SnSi2Ge3 (space group P3m1, No. 156) by revPBE → wavenumber of the lowest-lying optical phonon at the Brillouin zone centre (negative if imaginary) 56.32 cm-1
BN (space group Fmm2, No. 42), +1.2% axial strain in the [100] direction by LDA → wavenumber of the lowest-lying optical phonon at the Brillouin zone centre (negative if imaginary) 756.7 cm-1